Al(100) without adsorbates, one impact of a neutral 25 eV Ar atom, perpendicular incidence, nominal impact point 0.1 Å from the topmost Al, incidence axis 0.10 Å from Al in the top layer and 1.90 Å from Al 2.1 Å below that layer, T$_{s}$ = 0 K, evaluated at the projectile's force maximum
functional: PBEsol on r2SCAN geometries
remark: not checked against measurements; one trajectory, not a mean
E$_{pot}$ − E$_{pot}$(slab at rest, projectile at ∞): 10.72 eV

4H-SiC(0001), with one OH on each top Si atom, ordered monolayer of the aminosilane C10H12F5NSi (O-H* + R-SiMe2(NMe2) → O-SiMe2R* + HNMe2, R = pentafluorophenyl)
functional: optB88-vdW on rev-vdW-DF2 geometries
remark: this kind of calculation missed its lab check; on the hexagonally stacked one of this polytype's two terraces
energetically most favorable coverage on a per-molecule basis (out of 2.04, 2.44 and 3.05): 2.04 molecules/nm²

amorphous GaZnO_x (Ga/Zn = 5/1), O atom (bonded to 3 Ga at 1.82 to 2.07 Å), non-defective cell, melt-quench realization 4
functional: r2SCAN with semicore states
remark: such values missed their lab check; a learned potential made the glass
C_Q(¹⁷O): 5.76 MHz

an In vacancy near the interface of Al2O3 on In-terminated InP(001), 0.2 Å into the InP from interface 1, the upper cation-terminated (001) face of InP against Al2O3, at a site bonded to 3 O + 2 P
functional: HSE
remark: one site in one model; one charge is only metastable; the defect moves or rebonds away from this site; includes a wider rearrangement of the stack; this method missed its lab check; includes rebonding
defect level above the InP VBM for a change of charge from 0 to +1 with atoms frozen in the initial-state geometry: 0.02 eV
relaxation energy after the vertical transition from charge 0 to +1: 3.23 eV
ΔQ between the relaxed geometries of charge states +1 and 0: 30.8 amu^½ Å

Si$_{2}$H$_{6}$* ⟶ SiH$_{3}$SiH$_{2}$* + H* on a 5.1 nm⁻² F-precovered, Si-terminated IrSi(011) surface (b < a < c), slab cell with a surface area of 1.57 nm²
functional: optB88-vdW//rev-vdW-DF2
remark: not checked against measurements; an adsorbed state may be short-lived; it may split as it lands; a bond is so stretched that an adsorbate may be little more than its pieces
ΔE of reaction with adsorbates at infinite separation: -1.42 eV

reactant complex of the gas-phase reaction Hf(CH3O)(MeCp)2(CH3) + HOSiH2OSiH2OH → Hf(OSiH2OSiH2OH)(CH3O)(MeCp)2 + CH4, singlet; path: direct proton transfer from the second OH; second reactant: a molecular model of a pair of neighbouring silanols; surface modeled: silica
functional: ωB97X-D3(BJ)
entropy minus the summed entropies of the isolated reactants, all at 1 bar and 298 K: -215.3 J/(mol K)
Σq_Hirshfeld (atoms of reactant 1): 0.18 e

Sb-for-Si substitution at the CSL interface of tetragonal WSi$_{2}$(110) and TiN(111) (Ti-terminated), solute replacing the most compressed Si atom, one per 0.71 nm², 4:9 surface-cell coincidence, 0.2° rotation, strain on TiN 1.2% and 0.4%
functional: r²SCAN
remark: not checked against measurements; an idealized interface, with no sites tried inside the TiN
E$_{seg}$ vs. substitutional solute in bulk WSi$_{2}$ (E$_{seg}$ < 0: segregation favored): -0.01 eV

monoclinic HfO2 [P21/c], C on O's site next to Lu on Hf's site, in its lowest form at each charge
functional: HSE
remark: not checked against measurements
E(2+/0) - E$_{VBM}$: 3.13 eV
pressure coefficient of ε(+2/0) − E$_{V}$: 14 meV/GPa
d(E$_{C}$ − E$_{T}$)/dp, +2/0 level: -13 meV/GPa

beta-Si$_{3}$N$_{4}$ [P6$_{3}$/m], defect pair of Hf replacing Si and Al replacing Si, charge 0, spin 1/2, about Cs symmetry, nucleus: Al with 4 N at 1.79 to 1.86 Å, part of the defect, 1.86 Å from the atom with the most spin
functional: r2SCAN on HSE06 geometries
²⁷Al nuclear quadrupole coupling constant (NQCC): -8.52 MHz
integrated spin magnetization in the atom's Voronoi volume: -0.004 electrons

(2×2)-O_hcp/Ru(0001) at θ_O = 0.25, surface Ru atom (bonded to 9 Ru, and to P of the adsorbate; 1.1 Å below the adsorbate-free surface's top heavy atom) beside intact adsorbed PCl3, 0.99 nm⁻² coverage
functional: r2SCAN on r2SCAN+rVV10 geometries
remark: at best metastable, as a reacted form is lower
ground-state Bader charge of Ru: -0.09 e
Q$_{Bader}$ of Ru (final state, incl. core-hole charge): -0.39 e

hydroxylated α-cristobalite SiO$_{2}$(101) (single silanols, 4.9 OH/nm²), band of the rock of CH3 bonded to C (mixed with the C-C stretch of CH3 bonded to C; rock of CH2 bonded to C and N; the 2nd highest in wavenumber of 7 such; 6 modes per cell) at the reacting site after the step O-H* + Hf(NEt2)4 → O-Hf(NEt2)3* + HNEt2, 1.6 nm² per periodic cell
functional: rev-vdW-DF2
remark: not checked against measurements; the product may have lower forms
IR intensity per cell from the dynamic dipole normal to the surface: 30 km/mol

hexagonal La$_{2}$O$_{3}$ [P$\bar{3}$m1], defect pair of a H interstitial defect and Sr replacing La, charge -1, spin 1/2, about Cs symmetry, nucleus: La with 7 O at 2.32 to 2.81 Å, 4.76 Å from the atom with the most spin
functional: r2SCAN on HSE06 geometries
remark: this charge is never the stable one; the isotropic part lacks core polarization
isotropic hyperfine constant a$_{iso}$ of ¹³⁹La: 27.9 MHz
b(¹³⁹La) (A∥ = a$_{iso}$ + 2b): 3.97 MHz

CF$_{4}$(a) → CF$_{3}$(a) + F(a) on the Pt(111) facet
functional: r2SCAN+rVV10//rev-vdW-DF2
remark: the same calculation in rev-vdW-DF2 missed its lab check; may include the slab's own magnetism; the program warned about an electronic state
activation barrier relative to the adsorbed reactant: 2.42 eV
E$_{TS}$ relative to the gas-phase reactant: 2.16 eV

Nb_3 cluster adsorbed on a freestanding MoS$_{2}$ monolayer with a top-side S vacancy concentration of 1/16, unreacted adsorbed state
functional: GGA-PBEsol
remark: the same calculation in r2SCAN+rVV10 missed its lab check; rests on an intact structure that is metastable against reacting with the surface; the flat form isn't level
energy change on going from the flat-lying to the heaped or upright form: 0.63 eV

c-In$_{2}$O$_{3}$, Te replacing O, net magnetization 1 μB (q = +1), 0 μB (q = 0)
functional: r²SCAN
remark: one charge is never the lowest (negative U); from an extrapolated curve; such barriers missed their lab check, and real ones can be far lower
ΔE$_{b}$ for e⁻ capture (Marcus), initial charge state +1: 0.11 eV

the gas-phase ligand exchange RhF6 + SiH3N(CH3)2 → Rh(N(CH3)2)F5 + SiH3F
functional: transition-state theory with Eckart tunneling on r2SCAN-D4//ωB97X-D3(BJ)
remark: not checked against measurements; in ωB97M-V at 300 °C it's limited by collisions, so only an upper bound; needs a change of spin, so may be far slower; overstated, as the saddle lies below the reactants; a path in another spin may be far faster
log10 of the second-order rate constant (cm^3 molecule^-1 s^-1) for the S = 3/2 pathway at 100 °C in the infinite-pressure limit: -9.5
log10 of the second-order rate constant (cm^3 molecule^-1 s^-1) for the S = 3/2 pathway at 200 °C in the infinite-pressure limit: -9.5
log10 of the second-order rate constant (cm^3 molecule^-1 s^-1) for the S = 3/2 pathway at 300 °C in the infinite-pressure limit: -9.4
log10 of the second-order rate constant (cm^3 molecule^-1 s^-1) for the S = 3/2 pathway at 400 °C in the infinite-pressure limit: -9.4